DFT results

r2SCAN + SOC run on orthorhombic TlPaWO6 (Imma) finished: valence-band spin-splitting energy = 0.00 meV, spin-splitting coefficient αVB = 0.00 eV Å, conduction band spin-splitting energy = 0.00 meV, conduction-band spin-splitting coefficient α = 0.00 eV Å
r2SCAN + SOC run on C19H14O2S3 (P-1) finished: valence-band spin-splitting energy = 0.00 meV, spin-splitting coefficient αVB = 0.00 eV Å, conduction band spin-splitting energy = 0.00 meV, conduction-band spin-splitting coefficient α = 0.00 eV Å
r2SCAN + SOC run on monoclinic C13H13NOS (Pc) finished: valence-band spin-splitting energy = 0.00 meV, conduction band spin-splitting energy = 0.00 meV
r2SCAN + SOC run on orthorhombic bismuth titanate (Aea2) finished: valence-band spin-splitting energy = 9 meV, conduction band spin-splitting energy = 64 meV, conduction-band spin-splitting coefficient α = 0.64 eV Å
r2SCAN + SOC run on orthorhombic Sr2PdO3 (Immm) finished: valence-band spin-splitting energy = 0.00 meV, spin-splitting coefficient αVB = 0.00 eV Å, conduction band spin-splitting energy = 0.00 meV, conduction-band spin-splitting coefficient α = 0.00 eV Å
r2SCAN + SOC run on orthorhombic ordered Rb0.5K1.5S (Pmc2_1) finished: valence-band spin-splitting energy = 0.00 meV, conduction band spin-splitting energy = 0.00 meV
r2SCAN + SOC run on rhombohedral LiPb2InO6 (R3) finished: valence-band spin-splitting energy = 10 meV, conduction band spin-splitting energy = 0.00 meV, conduction-band spin-splitting coefficient α = 0.06 eV Å
r2SCAN + SOC run on KHgBrF2 (P21/m) finished: valence-band spin-splitting energy = 0.00 meV, spin-splitting coefficient αVB = 0.00 eV Å, conduction band spin-splitting energy = 0.00 meV, conduction-band spin-splitting coefficient α = 0.00 eV Å
r2SCAN + SOC run on rhombohedral C12H30IN6NaO6 (R-3) finished: valence-band spin-splitting energy = 0.00 meV, spin-splitting coefficient αVB = 0.00 eV Å, conduction band spin-splitting energy = 0.00 meV, conduction-band spin-splitting coefficient α = 0.00 eV Å
r2SCAN + SOC run on V3AsO9 (Cc) finished: valence-band spin-splitting energy = 0.00 meV, conduction band spin-splitting energy = 0.00 meV
r2SCAN + SOC run on C17H40N8O10 (C2) finished: valence-band spin-splitting energy = 0.00 meV, conduction band spin-splitting energy = 0.00 meV
r2SCAN + SOC run on LiCaBiF6 (P-31c) finished: valence-band spin-splitting energy = 0.00 meV, spin-splitting coefficient αVB = 0.00 eV Å, conduction band spin-splitting energy = 0.00 meV, conduction-band spin-splitting coefficient α = 0.00 eV Å
r2SCAN + SOC run on tetragonal Tl4InCl5 (I4) finished: valence-band spin-splitting energy = 3 meV, spin-splitting coefficient αVB = 0.06 eV Å, conduction band spin-splitting energy = 290 meV
r2SCAN + SOC run on monoclinic NaMgBO3 (C2/c) finished: valence-band spin-splitting energy = 0.00 meV, spin-splitting coefficient αVB = 0.00 eV Å, conduction band spin-splitting energy = 0.00 meV, conduction-band spin-splitting coefficient α = 0.00 eV Å
r2SCAN + SOC run on cubic ordered CsSn0.5Ge0.5Br3 (Fm-3m) finished: valence-band spin-splitting energy = 0.00 meV, spin-splitting coefficient αVB = 0.00 eV Å, spin-orbit split-off energy of the conduction band = 0.36 eV, conduction band spin-splitting energy = 0.00 meV, conduction-band spin-splitting coefficient α = 0.00 eV Å
r2SCAN + SOC run on Ca4BiAsO (I4mm) finished: valence-band spin-splitting energy = 0.00 meV, conduction band spin-splitting energy = 0.00 meV
r2SCAN + SOC run on C16H11NO (P-1) finished: valence-band spin-splitting energy = 0.00 meV, spin-splitting coefficient αVB = 0.00 eV Å, conduction band spin-splitting energy = 0.00 meV, conduction-band spin-splitting coefficient α = 0.00 eV Å
r2SCAN + SOC run on tetragonal C4H12BrN (P4/nmm) finished: valence-band spin-splitting energy = 0.00 meV, spin-splitting coefficient αVB = 0.00 eV Å, conduction band spin-splitting energy = 0.00 meV, conduction-band spin-splitting coefficient α = 0.00 eV Å
r2SCAN + SOC run on tetragonal La2AgCuO2S2 (P-4m2) finished: valence-band spin-splitting energy = 0.00 meV, conduction band spin-splitting energy = 0.00 meV
r2SCAN + SOC run on monoclinic Sr3Si2P4 (C2/c) finished: valence-band spin-splitting energy = 0.00 meV, spin-splitting coefficient αVB = 0.00 eV Å, conduction band spin-splitting energy = 0.00 meV, conduction-band spin-splitting coefficient α = 0.00 eV Å
r2SCAN + SOC run on monoclinic Cu2ZrSe3 (C2/m) finished: valence-band spin-splitting energy = 0.00 meV, spin-splitting coefficient αVB = 0.00 eV Å, conduction band spin-splitting energy = 0.00 meV, conduction-band spin-splitting coefficient α = 0.00 eV Å
r2SCAN + SOC run on triclinic Ba3Sb2O6 (P-1) finished: valence-band spin-splitting energy = 0.00 meV, spin-splitting coefficient αVB = 0.00 eV Å, conduction band spin-splitting energy = 0.00 meV, conduction-band spin-splitting coefficient α = 0.00 eV Å
r2SCAN + SOC run on tetragonal Rb2TlCd2F7 (I4/mmm) finished: valence-band spin-splitting energy = 0.00 meV, spin-splitting coefficient αVB = 0.00 eV Å, conduction band spin-splitting energy = 0.00 meV, conduction-band spin-splitting coefficient α = 0.00 eV Å
r2SCAN + SOC run on rhombohedral LaAcH6 (R-3m) finished: valence-band spin-splitting energy = 0.00 meV, spin-splitting coefficient αVB = 0.00 eV Å, conduction band spin-splitting energy = 0.00 meV, conduction-band spin-splitting coefficient α = 0.00 eV Å